Relaxed structures from a DFT study of S on Si's site next to interstitial O in Si (Fd-3m)

They can include metastable forms and reference structures, such as a clean host or a free molecule. Learned potentials proposed many of the starting structures, and made any amorphous part.

A periodic cell (OSSi215), relaxed in HSE06:
217
Lattice="16.3327 0 0 0 0 16.3327 0 -16.3327 0" pbc="T T T"
Si 0.677 -15.657 0.677
Si 6.117 -15.656 0.679
Si 11.563 -15.651 0.687
Si 3.402 -12.941 0.679
Si 8.842 -12.928 0.68
Si 14.289 -12.926 0.685
Si 0.685 -10.209 0.684
Si 6.125 -10.209 0.678
Si 11.57 -10.203 0.682
Si 3.407 -7.488 0.672
Si 8.853 -7.485 0.679
Si 14.298 -7.504 0.702
Si 0.683 -4.766 0.673
Si 6.134 -4.767 0.674
Si 11.58 -4.762 0.673
Si 3.42 -2.049 0.694
Si 8.851 -2.043 0.677
Si 14.292 -2.042 0.677
Si 4.759 -14.298 2.045
Si 10.202 -14.287 2.045
Si 15.652 -14.293 2.039
Si 2.042 -11.579 2.038
Si 7.484 -11.568 2.042
Si 12.927 -11.565 2.046
Si 15.652 -8.873 2.046
Si 4.765 -8.849 2.038
Si 10.212 -8.843 2.045
Si 2.044 -6.13 2.031
Si 7.494 -6.125 2.039
Si 12.935 -6.124 2.04
Si 4.785 -3.407 2.043
Si 10.218 -3.403 2.035
Si 15.656 -3.406 2.036
Si 2.044 -0.685 2.037
Si 7.489 -0.681 2.034
Si 12.932 -0.682 2.039
Si 3.395 -15.658 3.406
Si 8.841 -15.652 3.401
Si 14.291 -15.652 3.399
Si 0.678 -12.934 3.403
Si 6.122 -12.934 3.4
Si 11.566 -12.927 3.403
Si 3.407 -10.219 3.395
Si 8.848 -10.207 3.401
Si 14.291 -10.212 3.416
Si 0.69 -7.515 3.377
Si 6.132 -7.49 3.396
Si 11.575 -7.48 3.402
Si 3.419 -4.775 3.387
Si 8.86 -4.763 3.397
Si 14.295 -4.764 3.399
Si 0.684 -2.047 3.395
Si 6.141 -2.047 3.399
Si 11.572 -2.041 3.401
Si 15.652 -6.171 4.718
Si 2.055 -3.418 4.739
Si 4.772 -0.689 4.75
Si 2.033 -14.296 4.771
Si 7.479 -14.293 4.765
Si 12.931 -14.289 4.759
Si 4.763 -11.576 4.763
Si 10.206 -11.566 4.764
Si 15.651 -11.573 4.767
Si 2.047 -8.862 4.755
Si 7.49 -8.847 4.763
Si 12.932 -8.836 4.77
Si 4.773 -6.133 4.759
Si 10.22 -6.119 4.766
Si 7.501 -3.404 4.758
Si 12.936 -3.397 4.764
Si 10.207 -0.679 4.758
Si 15.656 -0.682 4.754
Si 0.715 -4.85 6.042
Si 0.672 -15.663 6.132
Si 6.112 -15.653 6.125
Si 11.569 -15.65 6.116
Si 3.396 -12.933 6.126
Si 8.844 -12.931 6.121
Si 14.288 -12.928 6.124
Si 0.68 -10.211 6.123
Si 6.13 -10.216 6.119
Si 11.569 -10.199 6.121
Si 3.42 -7.511 6.112
Si 8.856 -7.483 6.12
Si 14.294 -7.473 6.137
Si 6.145 -4.772 6.113
Si 11.578 -4.753 6.132
Si 3.423 -2.063 6.103
Si 8.847 -2.036 6.121
Si 14.312 -2.045 6.122
Si 15.695 -3.503 7.365
Si 4.749 -14.294 7.493
Si 10.205 -14.288 7.483
Si 15.648 -14.282 7.49
Si 2.039 -11.57 7.488
Si 7.487 -11.571 7.486
Si 12.928 -11.556 7.481
Si 4.776 -8.861 7.485
Si 10.215 -8.836 7.487
Si 15.656 -8.846 7.484
Si 2.061 -6.158 7.469
Si 7.5 -6.127 7.486
Si 12.941 -6.091 7.514
Si 4.785 -3.418 7.473
Si 10.208 -3.394 7.484
Si 2.068 -0.696 7.458
Si 7.478 -0.679 7.479
Si 12.933 -0.674 7.477
Si 0.849 -2.291 8.677
Si 8.826 -15.637 8.837
Si 14.178 -15.539 8.835
Si 6.114 -12.926 8.845
Si 11.526 -12.877 8.835
Si 3.402 -10.21 8.847
Si 8.842 -10.194 8.842
Si 14.289 -10.199 8.846
Si 0.687 -7.491 8.843
Si 6.152 -7.507 8.84
Si 3.479 -4.843 8.819
Si 8.855 -4.756 8.849
Si 6.125 -2.044 8.842
Si 11.544 -2 8.835
Si 3.389 -15.664 8.854
Si 0.671 -12.924 8.852
Si 11.579 -7.473 8.85
Si 14.338 -4.723 8.862
O 16.083 -1.655 9.707
Si 2.006 -14.309 10.212
Si 7.473 -14.282 10.207
Si 12.859 -14.202 10.219
Si 4.753 -11.574 10.211
Si 15.647 -11.556 10.21
Si 10.185 -11.538 10.213
Si 2.047 -8.848 10.21
Si 7.497 -8.849 10.213
Si 12.934 -8.836 10.211
Si 4.806 -6.172 10.211
Si 10.228 -6.105 10.209
Si 15.671 -6.12 10.208
Si 2.15 -3.506 10.178
Si 7.485 -3.402 10.206
Si 12.872 -3.381 10.158
Si 4.764 -0.685 10.206
Si 10.178 -0.658 10.203
Si 15.358 -0.408 10.417
Si 11.502 -15.586 11.548
Si 6.119 -15.651 11.567
Si 3.386 -12.943 11.568
Si 8.824 -12.908 11.566
Si 14.273 -12.894 11.579
Si 0.68 -10.202 11.571
Si 6.125 -10.212 11.568
Si 11.562 -10.19 11.57
Si 3.423 -7.508 11.574
Si 8.855 -7.473 11.569
Si 14.297 -7.474 11.568
Si 0.727 -4.79 11.555
Si 6.125 -4.763 11.567
Si 11.589 -4.741 11.585
Si 3.398 -2.048 11.551
Si 8.838 -2.034 11.568
S 14.062 -1.845 11.616
Si 0.634 -15.588 11.663
Si 4.753 -14.297 12.929
Si 10.168 -14.257 12.942
Si 2.039 -11.565 12.93
Si 7.474 -11.563 12.935
Si 12.916 -11.544 12.941
Si 4.776 -8.86 12.934
Si 10.205 -8.836 12.936
Si 15.654 -8.84 12.932
Si 2.059 -6.14 12.925
Si 7.487 -6.12 12.929
Si 12.94 -6.116 12.938
Si 4.759 -3.401 12.928
Si 10.202 -3.395 12.928
Si 2.017 -0.697 12.923
Si 7.478 -0.677 12.931
Si 15.626 -14.218 12.986
Si 12.799 -0.554 12.976
Si 15.807 -3.566 13.068
Si 3.39 -15.665 14.279
Si 8.835 -15.648 14.295
Si 14.293 -15.638 14.302
Si 0.682 -12.894 14.324
Si 6.116 -12.933 14.29
Si 11.561 -12.92 14.294
Si 3.406 -10.212 14.292
Si 8.844 -10.203 14.291
Si 14.289 -10.193 14.297
Si 0.683 -7.481 14.29
Si 6.129 -7.486 14.289
Si 11.573 -7.48 14.291
Si 3.399 -4.763 14.288
Si 8.85 -4.763 14.289
Si 14.31 -4.794 14.315
Si 0.693 -2.058 14.311
Si 11.56 -2.051 14.3
Si 6.121 -2.043 14.289
Si 2.037 -14.298 15.648
Si 2.041 -8.849 15.647
Si 4.767 -6.122 15.645
Si 7.489 -3.401 15.646
Si 12.944 -3.408 15.642
Si 4.757 -0.684 15.65
Si 15.652 -0.686 15.646
Si 7.476 -14.29 15.657
Si 12.915 -14.288 15.659
Si 4.76 -11.574 15.655
Si 10.203 -11.562 15.658
Si 15.644 -11.549 15.668
Si 7.487 -8.844 15.654
Si 12.929 -8.839 15.66
Si 10.214 -6.12 15.65
Si 15.652 -6.145 15.67
Si 2.055 -3.4 15.663
Si 10.206 -0.672 15.652
